Computed values

| Formula | System | Theory | Remark | Energy of the proposed path's top above the adsorbed reactant [eV] |
|---|---|---|---|---|
| reaction Ti(CH3)2Cp2* → Ti(CH3)Cp2* + CH3* on Si-terminated C54-TiSi2(111) precovered with 5.5 I per nm² | lateral cell area: 1.82 nm² | rev-vdW-DF2 | this method missed its lab check on clean surfaces' barriers; the surface itself rearranges; no saddle, and the path may rise further | 0.16 |